Tl$_3$CeBr$_6$ [P2$_1$/c, no. 14] by r2SCAN+U shifted to the HSE06 gap → principal index of refraction at λ = 589 nm with vibration direction 10° from c 1.86, refractive index at 589 nm for light polarized at 21° to a 1.89, refractive index n$_b$ at 589 nm 1.91
MgVF$_5$ [C2/c, no. 15] by r2SCAN+U shifted to the HSE06 gap → refractive index n in the crystallographic c direction at λ = 589 nm 1.44, n(589 nm) for E ⊥ bc 1.50, refractive index n$_b$ at 589 nm 1.50